Calculated properties

## La3GdO4Br4 (P4mm, tetragonal)
DFT-r2SCAN results
largest on-site spin moment (sphere-integrated): 6.87 Bohr magnetons

## MnIr3 (C2/m, monoclinic)
DFT-r2SCAN results
largest on-site spin moment (sphere-integrated): 3.60 Bohr magnetons

## manganese metal (Cmcm, orthorhombic)
DFT-r2SCAN results
largest on-site spin moment (sphere-integrated): 3.78 Bohr magnetons
expt.: Mn (α, I-43m): ordered moment = 0.5 μB (for Mn, neutron diffraction)

## Cs2V4O9 (P42/m, tetragonal)
r2SCAN+U results
largest on-site spin moment (sphere-integrated): 0.68 Bohr magnetons
energy of the lowest competing magnetic order relative to the lowest altermagnetic order: -2.4 meV per magnetic atom

## FeIr3Zn2 (Cmmm, orthorhombic)
DFT-r2SCAN results
largest on-site spin moment (sphere-integrated): 3.37 Bohr magnetons

## TlNpS2Cl (P21/m, monoclinic)
r2SCAN+rVV10 results
largest on-site spin moment (sphere-integrated): 2.87 Bohr magnetons

## KPdCmO3 (C2/m, monoclinic)
DFT-r2SCAN results
largest on-site spin moment (sphere-integrated): 6.35 Bohr magnetons

## ordered Cs0.5Rb0.5CoCl4 (P-1, triclinic)
r2SCAN+U+rVV10 results
largest on-site spin moment (sphere-integrated): 2.85 Bohr magnetons